Calculated properties

CsRbThCl6 (P-31c) by r2SCAN+rVV10 -> EFG tensor eigenvalue Vzz for Cl 2.74 ×10²¹ V/m², electric field gradient asymmetry η at the chlorine nucleus 0.31, magnitude of the Cl quadrupole coupling constant 5.40 MHz, highest nuclear quadrupole resonance frequency of chlorine 2.75 MHz
LiFe(SeO3)2 (I-42d, #122) by r2SCAN+U -> modulus of rigidity (G) 24.8 GPa, Young's modulus E 63.0 GPa, lateral contraction ratio ν 0.27, mass density 3.68 g/cm3, K 44.5 GPa, elastic anisotropy index Aᵁ 1.6
C15H10BrClO3S (P-1, #2) by r2SCAN+rVV10 -> S 3p electron count per atom (filled states) 1.6, normalized first moment of the occupied S 3p projected density of states about the VBM -7.35 eV, Br 4p electron count per atom (filled states) 5.0, normalized first moment of the occupied Br 4p projected density of states about the VBM -2.25 eV, Cl 3p electron count per atom (filled states) 5.1, normalized first moment of the occupied Cl 3p projected density of states about the VBM -3.20 eV
Ba8AuZn2 (C2/m) by DFT (r2SCAN) -> formation energy from the elements -0.20 eV/atom
ZrTi2Ni3PdAs4 (Pm, #6) by DFT (r2SCAN) -> stiffness coefficient c11 212 GPa, stiffness coefficient c12 101 GPa, stiffness coefficient c13 96.4 GPa, stiffness coefficient c22 222 GPa, stiffness coefficient c23 110 GPa, stiffness coefficient c33 261 GPa
LiGeSbF6 (P3) by r2SCAN+rVV10 -> theoretical E_gap 4.53 eV
Ti4Al3 (P6/mmm) by DFT (r2SCAN) -> density of electronic states at εF 0.51 per eV per atom
BaFeAgP (P4/nmm) by DFT (r2SCAN) -> partial DOS of Ba 5d states at EF per eV and Ba atom 0.45, partial DOS of Fe 3d states at EF per eV and Fe atom 0.46, partial DOS of Ag 4d states at EF per eV and Ag atom 0.018, partial DOS of P 3p states at EF per eV and P atom 0.078
La4PrN5 (Immm, #71) by DFT (r2SCAN) (remark: 4f levels left out) -> theoretical E_gap 0.22 eV
CaPdGaGe2 (I4mm) by DFT (r2SCAN) -> color coordinate L* 79, CIELAB red-green coordinate a* 10, CIE 1976 b* coordinate 6, metric chroma C*ab 12
Fe2Ni3Rh (Cmmm, #65) by DFT (r2SCAN) -> mean imaginary part of the interband dielectric function from 800 to 2500 nm 36
KTlIn2Te4 (I422, #97) by r2SCAN+rVV10 -> average QTAIM atomic volume of K 20.7 Å³, average QTAIM atomic volume of Tl 30.8 Å³, average QTAIM atomic volume of In 22.4 Å³, average QTAIM atomic volume of Te 42.1 Å³
PuPd5 (Cmmm, #65) by DFT (r2SCAN) -> maximum ρλ over the transport axes 24.6 ×10⁻¹⁶ Ω m², spin polarization P of the electric current -39 %
CaNb6Sn6 (P6/mmm) by DFT (r2SCAN) -> EFG tensor eigenvalue Vzz for Ca -1.18 ×10²¹ V/m², electric field gradient asymmetry η at the calcium nucleus 0.00, magnitude of the Ca quadrupole coupling constant 1.16 MHz, highest nuclear quadrupole resonance frequency of calcium 0.248 MHz, EFG tensor eigenvalue Vzz for Nb 11.2 ×10²¹ V/m², electric field gradient asymmetry η at the niobium nucleus 0.89
Rb2Y2SeS3 (P3m1, #156) by r2SCAN+rVV10 -> atomic volume 27.7 Å³/atom
Sr2Mn3O8 (C2/m) by r2SCAN+U -> EFG tensor eigenvalue Vzz for Sr -11.6 ×10²¹ V/m², electric field gradient asymmetry η at the strontium nucleus 0.27, magnitude of the Sr quadrupole coupling constant 85.2 MHz, highest nuclear quadrupole resonance frequency of strontium 14.1 MHz